G0W0@r2SCAN gives CdGa4ON4 (R3m) (start: r²SCAN) a minimum direct gap from r²SCAN-based G₀W₀ of 1.80 eV and a minimum direct gap minus fundamental gap from G0W0 on top of r2SCAN of 0.00 eV.
r2SCAN+rVV10 gives the triclinic GaZnBa$_4$N$_4$ (100) surface (P-1) a surface energy per unit area of 0.71 J/m^2.
DFT (r2SCAN) predicts that rhombohedral Pb$_4$Sb$_2$Te (R-3m) has a formation enthalpy of -0.18 eV/atom.
HSE06, on the structure from r2SCAN predicts that triclinic Gd$_2$Si$_2$O$_7$ (P-1) has an ε$_{inf}$ of 3.25.
DFT (r2SCAN) predicts that cubic Fe$_4$ScY (F-43m) has a maximum magnetic moment on an individual atom of 2.54 Bohr magnetons, a magnetization of 0.89 T, a magnitude of the spin polarisation of the Fermi-level density of states of 63 % and a magnetic energy difference ΔE = E$_{other}$ − E$_{FM}$ (lowest-energy other order) of 111 meV per magnetic atom.
an optimally tuned hybrid (PBE-based, with a spin-orbit correction) predicts that hexagonal CuLuO$_2$ (P6$_3$/mmc) has a calculated energy difference ΔE$_g$ between the smallest direct and fundamental band gaps using the optimally tuned (OT) hybrid of 0.15 eV.
r2SCAN+rVV10 predicts that orthorhombic ZrSc$_2$As$_2$Se (Immm) has a total magnetic moment per atom of 0.00 μ_B/atom.
r2SCAN+U gives CaCu2O4 (I41/a) a calculated E$_P$ at the smallest direct gap of 0.00 eV, a calculated offset of the absorption edge above E$_g$ of 0.35 eV, a birefringence at a wavelength of 589 nm of 1.369 and a refractive index at a wavelength of 589 nm of 3.60.